Simulation summary

Task: estimate the r²SCAN+D4 result for Te3SeO8 [No. 40] (remark: doubtful: the cell and its end members may not have kept one structure).
Answer: ΔH_mix relative to SeO2 (P42/mbc) and TeO2 (P42/mbc) -0.537 meV/atom